Calculated properties

compound	symmetry	system	functional	remark	result	observed
(0001) La<sub>2</sub>Pd<sub>6</sub>B surface	P-3m1	15.9 Å thin film	HSE06	doubtful: it includes the strain energy of another functional's geometry	surface energy 0.87 J/m²	-
Cd<sub>3</sub>HgTe<sub>4</sub>	I-42m	Bi<sub>Te</sub> center, 1-in-16 replacement	r2SCAN	doubtful	calculated widest gap near the Fermi level 0.406 eV	Cd0.75Hg0.25Te (alloy, F-43m): optical gap = 1.15 eV (film, electrodeposited as x = 0.72, annealed at 300 C with Hg loss, optical absorption)